Formula & Symmetry & System & Method & Result \\
\hline
(010) InGa₂As₂Sb surface & Cm & 8.4 Å film & PBEsol & ionization energy 4.85 eV \\
(001) Pb₃S₂Br₂ surface & C2/m & 7.6 Å film & HSE06 & surface energy 0.04 J/m2 \\
Mg2CuAs2O8 & P-1 & neutral He interstitial, 26-atom cell & r²SCAN+rVV10 & net spin moment of the cell 2 μB; largest spin moment on one atom 0.702 μB \\
Pd₆BiO₈ & Fm3̄m & neutral vacant oxygen site, 30-atom cell & PBEsol & density of states within about 0.4 eV of the Fermi level 0.260 states/eV per atom \\